| Formula | Symmetry | Method | Result |
|---|---|---|---|
| Na2Ce2US6 | No. 12 | r2SCAN+rVV10 | electrons per atom (filled shells, Ce 5d) 1.7; electrons per atom (filled shells, Ce 4f) 1.2; band centre from the valence band top (filled shells, Ce 4f) -0.34 eV; electrons per atom (filled shells, U 6d) 2.3; electrons per atom (filled shells, U 5f) 2.8; band centre from the valence band top (filled shells, U 5f) -1.42 eV |
| La2PtAl6 | No. 164 | r2SCAN | electrons per atom (filled shells, Al 3p) 2.0; band centre from the Fermi level (filled shells, Al 3p) -3.06 eV |
| Cs2RbMg2Br7 | No. 139 | r2SCAN+rVV10 | electrons per atom (filled shells, Cs 5p) 6.0; band centre from the valence band top (filled shells, Cs 5p) -6.65 eV; electrons per atom (filled shells, Rb 4p) 6.0; band centre from the valence band top (filled shells, Rb 4p) -9.17 eV; electrons per atom (filled shells, Br 4p) 5.8; band centre from the valence band top (filled shells, Br 4p) -1.29 eV |
| Tm3Pd4Ge4 | No. 71 | r2SCAN | electrons per atom (filled shells, Tm 5d) 2.1; band centre from the Fermi level (filled shells, Tm 5d) -2.83 eV; electrons per atom (filled shells, Pd 4d) 9.2; band centre from the Fermi level (filled shells, Pd 4d) -3.65 eV; electrons per atom (filled shells, Ge 4s) 1.3; band centre from the Fermi level (filled shells, Ge 4s) -9.12 eV |
| RbKF3 | No. 74 | r2SCAN | electrons per atom (filled shells, Rb 4p) 6.0; band centre from the valence band top (filled shells, Rb 4p) -7.57 eV; electrons per atom (filled shells, K 3p) 6.0; band centre from the valence band top (filled shells, K 3p) -10.39 eV; electrons per atom (filled shells, F 2p) 5.6; band centre from the valence band top (filled shells, F 2p) -1.69 eV |
| Nb2Mo4Si5 | No. 72 | r2SCAN | electrons per atom (filled shells, Nb 4d) 4.3; band centre from the Fermi level (filled shells, Nb 4d) -2.76 eV; electrons per atom (filled shells, Mo 4d) 5.5; band centre from the Fermi level (filled shells, Mo 4d) -3.06 eV; electrons per atom (filled shells, Si 3p) 2.7; band centre from the Fermi level (filled shells, Si 3p) -4.26 eV |
| TlBiMg2O6 | No. 146 | r2SCAN | electrons per atom (filled shells, Tl 6s) 0.8; band centre from the valence band top (filled shells, Tl 6s) -4.99 eV; electrons per atom (filled shells, Tl 6p) 0.7; band centre from the valence band top (filled shells, Tl 6p) -2.69 eV; electrons per atom (filled shells, Bi 6s) 1.0; band centre from the valence band top (filled shells, Bi 6s) -8.39 eV |
| CH3EuO7S | P41 | r2SCAN+rVV10 | electrons per atom (filled shells, C 2p) 1.9; band centre from the valence band top (filled shells, C 2p) -5.81 eV; electrons per atom (filled shells, S 3p) 1.2; band centre from the valence band top (filled shells, S 3p) -6.14 eV; electrons per atom (filled shells, O 2p) 4.8; band centre from the valence band top (filled shells, O 2p) -3.00 eV |
| TlInAl2Br8 | No. 148 | r2SCAN+rVV10 | electrons per atom (filled shells, Tl 6s) 2.0; band centre from the valence band top (filled shells, Tl 6s) -3.96 eV; electrons per atom (filled shells, Tl 6p) 0.6; electrons per atom (filled shells, In 5s) 2.0; band centre from the valence band top (filled shells, In 5s) -1.99 eV; electrons per atom (filled shells, In 5p) 0.7 |
| Sc2Co4Ga3 | C2/m | r2SCAN | electrons per atom (filled shells, Ga 4p) 2.6; band centre from the Fermi level (filled shells, Ga 4p) -3.39 eV |
| CaPb2TeO6 | No. 14 | r2SCAN | electrons per atom (filled shells, Te 5p) 1.2; band centre from the valence band top (filled shells, Te 5p) -5.21 eV; electrons per atom (filled shells, O 2p) 5.1; band centre from the valence band top (filled shells, O 2p) -2.33 eV |
| K4AuICl2 | P2/m | r2SCAN+rVV10 | electrons per atom (filled shells, Cl 3p) 5.8; band centre from the valence band top (filled shells, Cl 3p) -2.30 eV |
| BiIn2Se4 | Imma | r2SCAN+rVV10 | electrons per atom (filled shells, Bi 6s) 2.0; band centre from the Fermi level (filled shells, Bi 6s) -11.37 eV; electrons per atom (filled shells, Bi 6p) 2.3; electrons per atom (filled shells, In 5s) 1.2; band centre from the Fermi level (filled shells, In 5s) -6.17 eV; electrons per atom (filled shells, In 5p) 1.5 |
| Li2Hf(BO3)2 | P-3 | r2SCAN+rVV10 | electrons per atom (filled shells, Hf 5d) 1.6; band centre from the valence band top (filled shells, Hf 5d) -3.43 eV; electrons per atom (filled shells, B 2p) 1.1; band centre from the valence band top (filled shells, B 2p) -4.19 eV; electrons per atom (filled shells, O 2p) 5.0; band centre from the valence band top (filled shells, O 2p) -2.43 eV |
| BiTeO4 | No. 15 | r2SCAN | electrons per atom (filled shells, Bi 6s) 1.7; band centre from the Fermi level (filled shells, Bi 6s) -10.21 eV; electrons per atom (filled shells, Bi 6p) 1.4; band centre from the Fermi level (filled shells, Bi 6p) -5.51 eV; electrons per atom (filled shells, Te 5s) 1.2; band centre from the Fermi level (filled shells, Te 5s) -9.96 eV |
| RbYbI3 | Pnma | r2SCAN+rVV10 | electrons per atom (filled shells, Rb 4p) 6.0; band centre from the valence band top (filled shells, Rb 4p) -12.91 eV; electrons per atom (filled shells, Yb 5d) 1.5; electrons per atom (filled shells, Yb 4f) 14; band centre from the valence band top (filled shells, Yb 4f) -0.06 eV; electrons per atom (filled shells, I 5p) 5.4 |